Simulation summary

platinum incorporated at one Si lattice site 0.4 Å beneath the NbSi₂(101̄2) surface (Si-terminated) by r²SCAN+rVV10 on rescaled rev-vdW-DF2 geometries (remark: the same calculation in rev-vdW-DF2 missed its lab check on pure metals) => formation energy of substitutional Pt on the Si site (referenced to the elemental solids) 0.51 eV, segregation energy relative to the equivalent site 4.1 Å below the surface (negative if this site is favored) -0.69 eV
h-BN-like layered hexagonal GaN (layers held flat), epitaxially strained to the (0001) plane of the wurtzite phase at 0% biaxial strain by HSE06 on r²SCAN+rVV10 geometries (remark: not checked against measurements) => total energy difference with respect to the wurtzite-phase film 584.1 meV per formula unit
amorphous 2:1:2 indium-gallium-zinc oxide, Zn atom (bonded to 3 O; to 4 O without the defect; 2.68 Å from the defect) at interstitial H (charge -1; as a hydroxyl; nearest metals Ga at 2.5 Å, Ga at 2.6 Å, Zn at 2.7 Å, Zn at 2.7 Å and Zn at 3.0 Å) by HSE06 on r²SCAN geometries (remark: such values missed their lab check; a learned potential made the glass; it may ionize in a larger cell; metals trap two of the electrons, and in HSE06 such forms are almost never as stable as charge +1; includes a lasting rearrangement of the glass) => ⁶⁷Zn C_Q -9.5 MHz
bare Mo(110), bis(cyclopentadienyl)dihydridomolybdenum adsorbed on a full inhibitor layer of bis(dimethylamino)dimethylsilane (bound by SiMe2(NMe2)2 → SiC6H17N2* + ½ H2; 2.0 per nm²), 1.54 nm² cell by r²SCAN+rVV10 (remark: not checked against measurements) => adsorption energy for molecular (undissociated) adsorption, negative if favorable -0.72 eV
amorphous oxide of Ga and Zn in the atomic ratio 5:1, O atom (bonded to 2 Ga and 1 Zn; 3.77 Å from the defect) at an O vacancy holding two H (charge +2; as one H on metal and a hydroxyl; the missing O was bonded to 3 Ga; nearest metals Ga at 1.8 Å, Ga at 1.9 Å, Ga at 2.2 Å, Ga at 3.4 Å and Ga at 3.7 Å) by LAK on r²SCAN geometries (remark: such values missed their lab check; a learned potential made the glass) => ¹⁷O quadrupole coupling constant (C_Q) 5.32 MHz
hydroxylated (101) face of α-cristobalite SiO₂ with 4.9 OH nm⁻² present as single silanols, band of the O-H stretch of OH bonded to Hf (the highest in wavenumber of 3 such; one mode per cell) at the reacting site before the step Hf-O-H* + SiCl4 → Hf-O-SiCl3* + HCl (earlier: HfCl4 binds at O-H and loses Cl as HCl, then H2O replaces the grafted group's Cl with OH, releasing HCl (three times)), cell area 1.6 nm² by GGA-PBEsol => d_avg of the bonds involved in the stretching mode 0.964 Å
a-HfO₂ slab with 6.7 surface OH per nm², reaction OH* + BuPO3H2 → O2P(OH)Bu* + H2O (BuPO3H2 = butylphosphonic acid), 10 Pa gas pressure, 1.19 nm² cell by transition-state theory on optB88-vdW//r²SCAN+rVV10 (remark: r2SCAN+rVV10 missed its lab check on sticking probabilities; a higher saddle may lie on the way; a lower path may exist; one patch of a glass that a learned potential made; with estimated vibrations) => Arrhenius activation energy Ea with the adsorbed state as initial state, T = 250 °C 0.15 eV, common logarithm of the forward reaction rate coefficient (per second, from the adsorbed state) at 250 °C 11.2, log10 kr (reverse reaction, kr in s⁻¹) at 250 °C 11.7, log10 of the reaction probability per surface collision at 250 °C 0.0
Pca2₁ Hf₀.₅Zr₀.₅O₂ with 12.5% Ce on the cation sites, (001) film, 0% biaxial strain, Hf₁₄Zr₁₄Ce₄O₆₄ SQS cell, single domain, axis 1 = long axis, axis 3 ∥ P (fluorite reference) by r2SCAN meta-GGA (remark: not checked against measurements) => e33 -1.45 C/m², e31 -1.76 C/m², e32 -1.55 C/m², e15 -0.23 C/m², e24 0.66 C/m²